Computed values

V2Mn (space group I4/mmm), -1.5% biaxial strain in the (110) plane, other dimensions held by optB88-vdW -> density of states N(E) averaged over approximately E_F ± 0.2 eV 0.493 states/eV per atom, average v_F 5.330 10⁵ m/s, elastic strain energy 9.245 meV/atom, average in-plane stress (tensile positive) -8.233 GPa
Mo₂CuAl (space group I4/mmm) by HSE06 hybrid DFT -> density of states N(E) averaged over approximately E_F ± 0.2 eV 0.396 states/eV per atom, average v_F 6.810 10⁵ m/s
TaWS₂Se₂ (space group P3m1), +2% isotropic strain within the (0001) plane by HLE17 -> density of states N(E) averaged over approximately E_F ± 0.2 eV 0.514 states/eV per atom
WFe₂Ni (space group P4/mmm), pressure: 7.5 GPa by GGA-PBEsol (remark: doubtful: two programs disagree under PBEsol) -> density of states N(E) averaged over approximately E_F ± 0.2 eV 0.868 states/eV per atom
CaLa₂Zn₃ (space group P4/mmm) by r2SCAN meta-GGA -> density of states N(E) averaged over approximately E_F ± 0.2 eV 0.775 states/eV per atom, orientationally averaged unscreened plasma frequency 3.501 eV, in-plane Drude plasma frequency 3.559 eV, bare c-axis plasma frequency ω_p,c 3.383 eV, ρ_0λ averaged over transport directions 18.66 10⁻¹⁶ Ω m², ρ_0λ within the basal plane 17.67 10⁻¹⁶ Ω m²
δ′-Ti₂N by HSE06 hybrid DFT -> density of states N(E) averaged over approximately E_F ± 0.2 eV 0.271 states/eV per atom
PdPtNi₂GeSi (space group P4mm), -2.4% axial strain along [110] at fixed cross-section by GGA-PBEsol -> density of states N(E) averaged over approximately E_F ± 0.2 eV 0.175 states/eV per atom, elastic strain energy 8.180 meV/atom, stress along the uniaxial loading direction (positive for tension) -8.841 GPa
Sr2Au3Ge (space group R-3m), -1.5% biaxial strain in the (0001) plane by r2SCAN meta-GGA -> density of states N(E) averaged over approximately E_F ± 0.2 eV 0.406 states/eV per atom, elastic strain energy 4.281 meV/atom, average in-plane stress (tensile positive) -2.054 GPa
TaMn4Pt (space group F-43m) by GGA-PBEsol (remark: doubtful: the average over energy may be far from the value at the Fermi level itself, and can even change the other way) -> density of states N(E) averaged over approximately E_F ± 0.2 eV 1.319 states/eV per atom
LaSnO (space group P4/nmm) by HSE06 hybrid DFT -> density of states N(E) averaged over approximately E_F ± 0.2 eV 0.184 states/eV per atom
YbPdCu4 (space group F-43m) by GGA-PBEsol (remark: doubtful: two programs disagree under PBEsol) -> density of states N(E) averaged over approximately E_F ± 0.2 eV 1.208 states/eV per atom
FeRhCoSi (space group F4̄3m), -2% strain applied along the [001] axis by r2SCAN meta-GGA -> density of states N(E) averaged over approximately E_F ± 0.2 eV 0.630 states/eV per atom, average v_F 3.647 10⁵ m/s, spin polarization around the Fermi energy -50.82 %, max. atomic spin moment m_s 3.254 μB, elastic strain energy 2.055 meV/atom, stress along the uniaxial loading direction (positive for tension) -2.978 GPa
Nb₄Ti₃Mo₂ (space group P3̄m1), with the lattice vectors of Nb₄W₃Mo₂ by GGA-PBEsol -> density of states N(E) averaged over approximately E_F ± 0.2 eV 1.445 states/eV per atom
SrInSn (space group P63mc) by TASK -> density of states N(E) averaged over approximately E_F ± 0.2 eV 0.455 states/eV per atom
Sc₃Zr (space group P4/mmm) by r2SCAN+rVV10 -> density of states N(E) averaged over approximately E_F ± 0.2 eV 1.475 states/eV per atom, average v_F 2.305 10⁵ m/s
Zr₄CN₂O (space group P2/m), with the lattice vectors of Ti₄CN₂O by TM -> density of states N(E) averaged over approximately E_F ± 0.2 eV 0.260 states/eV per atom
LaYAl₂ (space group Amm2), with the lattice vectors of LaYGa₂ by r2SCAN meta-GGA -> density of states N(E) averaged over approximately E_F ± 0.2 eV 0.763 states/eV per atom, average v_F 2.454 10⁵ m/s, orientationally averaged unscreened plasma frequency 2.281 eV, ρ_0λ averaged over transport directions 27.87 10⁻¹⁶ Ω m²
Hf₂TiSe₃Te₃ (space group P3m1), +4.5% axial strain along [112̄0] at fixed cross-section by r2SCAN+D3(BJ) -> density of states N(E) averaged over approximately E_F ± 0.2 eV 0.186 states/eV per atom, elastic strain energy 15.16 meV/atom, stress along the uniaxial loading direction (positive for tension) 3.989 GPa
Cd₄SnSe₅ (space group I4/mmm), -2% strain applied along the [110] axis by HISS -> density of states N(E) averaged over approximately E_F ± 0.2 eV 0.086 states/eV per atom, elastic strain energy 3.360 meV/atom, stress along the uniaxial loading direction (positive for tension) -2.240 GPa
TiPt₆Pd (space group P4/mmm), pressure: 15 GPa by HSE06 hybrid DFT -> density of states N(E) averaged over approximately E_F ± 0.2 eV 0.632 states/eV per atom
CaAg₂Sn (space group Fm3̄m) by LDA (VWN)+SOC -> density of states N(E) averaged over approximately E_F ± 0.2 eV 0.248 states/eV per atom
ScZrAg₄Ga₂ (space group P6̄m2), with the lattice vectors of ScZrPd₄Ga₂ by mBEEF -> density of states N(E) averaged over approximately E_F ± 0.2 eV 0.411 states/eV per atom
HfAuMg₂ (space group F4̄3m) by SCAN -> density of states N(E) averaged over approximately E_F ± 0.2 eV 0.432 states/eV per atom
Cu₅AuIn₂ (space group I4/mmm) by GGA-PBEsol -> density of states N(E) averaged over approximately E_F ± 0.2 eV 0.281 states/eV per atom
TiIr₂ (space group Cmmm) by vdW-DF -> density of states N(E) averaged over approximately E_F ± 0.2 eV 0.668 states/eV per atom
Ba₂NiGe (space group R3m) by GGA-PBEsol -> density of states N(E) averaged over approximately E_F ± 0.2 eV 0.812 states/eV per atom, average v_F 2.706 10⁵ m/s, Voigt–Reuss–Hill shear modulus 5.56 GPa, Young's modulus (Voigt–Reuss–Hill average) 14.95 GPa, single-crystal elastic constant C11 42.36 GPa, single-crystal elastic constant C12 20.02 GPa
TiTaMo₂ (space group F4̄3m) by WC -> density of states N(E) averaged over approximately E_F ± 0.2 eV 1.116 states/eV per atom, average v_F 5.125 10⁵ m/s
NbLiCu₄ (space group F4̄3m) by GGA-PBEsol -> density of states N(E) averaged over approximately E_F ± 0.2 eV 0.674 states/eV per atom, Voigt–Reuss–Hill shear modulus 62.28 GPa, Young's modulus (Voigt–Reuss–Hill average) 162.8 GPa, single-crystal elastic constant C11 202.3 GPa, single-crystal elastic constant C12 109.8 GPa, single-crystal elastic constant C44 76.01 GPa
Hf2ZrSe2Te4 (space group P3m1), +0.8% uniaxial strain along [11-20] by mBEEF -> density of states N(E) averaged over approximately E_F ± 0.2 eV 0.151 states/eV per atom
Mg₅Ti₃ (space group I4/mmm) by MS2 -> density of states N(E) averaged over approximately E_F ± 0.2 eV 1.188 states/eV per atom
Ti₂CuB₂ (space group Cmmm) by HISS+SOC -> density of states N(E) averaged over approximately E_F ± 0.2 eV 0.262 states/eV per atom
In (space group I4/mmm), +3% biaxial strain in the (100) plane by HISS -> density of states N(E) averaged over approximately E_F ± 0.2 eV 0.379 states/eV per atom, average v_F 17.66 10⁵ m/s